Calculated properties

According to r²SCAN+U, MnO8Sn2Ta (Cmmm) has a formation energy of -2.31 eV per atom. According to r²SCAN, AlMnNi6 (P4/mmm) has a formation energy of -0.30 eV per atom. At the r²SCAN+rVV10 level, Dy3Li4TbTe8 (R-3m) shows a formation energy of -1.53 eV per atom. According to r²SCAN, Co2Si2Y (I4/mmm) has a formation energy of -0.76 eV per atom. According to r²SCAN+U+rVV10, B2F8V (C2/m) has a formation energy of -3.00 eV per atom. At the r²SCAN+U level, CrO3V (P1) shows a formation energy of -2.44 eV per atom. At the r²SCAN level, CMg2Y3 (Cmmm) shows a formation energy of -0.22 eV per atom. According to r²SCAN, Mg3Ga2S6 (R3) has a formation energy of -1.25 eV per atom. At the r²SCAN level, Al3Cu2HfNiZr2 (Amm2) shows a formation energy of -0.56 eV per atom. At the r²SCAN level, BLi2S4Sb (Pmn21) shows a formation energy of -0.80 eV per atom. According to r²SCAN, AgNa5O4 (C2/m) has a formation energy of -1.19 eV per atom. According to r²SCAN, Cr6CN (P-1) has a formation energy of -0.07 eV per atom. At the r²SCAN level, B2 NdZn shows a formation energy of -0.34 eV per atom. At the r²SCAN level, InMg2Rh2Sc5 (P4/mbm) shows a formation energy of -0.51 eV per atom. According to r²SCAN, F6InK3 (Pn-3) has a formation energy of -2.98 eV per atom. At the r²SCAN level, Ca2Rh2InSn3 (Cm) shows a formation energy of -0.69 eV per atom. According to r²SCAN+U, Cl6KLi2U (C2/c) has a formation energy of -2.14 eV per atom. According to r²SCAN+rVV10, AuFrPo2 (P4/mbm) has a formation energy of -0.44 eV per atom. According to r²SCAN, KAlW2O8 (potassium aluminum double tungstate) (P-3m1) has a formation energy of -2.55 eV per atom. At the r²SCAN level, Y2CoGe3 (Cm) shows a formation energy of -0.62 eV per atom. At the r²SCAN level, La3Sn4Sr2 (P21/c) shows a formation energy of -0.87 eV per atom. According to r²SCAN, CuIr2Zr3 (Cmmm) has a formation energy of -0.65 eV per atom. At the r²SCAN level, MgCuIn (Pnma) shows a formation energy of -0.11 eV per atom. At the r²SCAN level, Ca4PtGa (C2/c) shows a formation energy of -0.56 eV per atom.